Calculated properties

4H-silicon carbide (P63mc), vacancy–Cl complex (Vac_Si–Cl_C), 4H polytype, charge +2, spin 3/2, on the hexagonal site of Si and the quasi-cubic site of C, about Cs symmetry, nucleus: Si with 4 C at 1.85 to 1.90 Å, 1.85 Å from the atom with the most spin, mean of 2 alike | r²SCAN on HSE06 geometries (remark: a state with opposed spins is lower; the ground state is unsure) | Voronoi atomic spin population ρ 0.007 electrons
P42/nmc-phase Hf0.5Zr0.5O2 whose cation sites are 6.25% Fe and whose O sites are 1.56% vacant, the vacancies compensating the dopant, stress-free, one quasi-random Hf15Zr15Fe2O63 cell | HSE06 on r²SCAN+rVV10 geometries (remark: not checked against measurements) | highest occupied level relative to that of the polar Pca2_1 phase, aligned at the anions -0.06 eV | lowest unoccupied level relative to that of the polar Pca21 phase, aligned at the anions 0.34 eV
Al-terminated γ-TiAl(110) surface with adsorbed Al(CH3CH(CH3)O)Cl2 | rev-vdW-DF2 | intramolecular C–O bond length of the adsorbed species 1.47 Å | maximum Al-Cl bond length within the adsorbate 2.35 Å
N_O in amorphous In-Ga oxide (In:Ga = 1:1), at an O site originally bonded to Ga at 1.98 Å, Ga at 2.04 Å, In at 2.16 Å, In at 2.54 Å | HISS (remark: a learned potential made the glass; not checked against measurements, and a related check on crystals missed; one site in one model) | O vacancy filling energy relative to ½N2 (q = 0 empty, q = -1 filled, EF at the CBM, negative if exothermic) -1.45 eV | O vacancy filling energy relative to ½N2 (q = +2 empty, q = -1 filled, EF at the CBM, negative if exothermic) -2.03 eV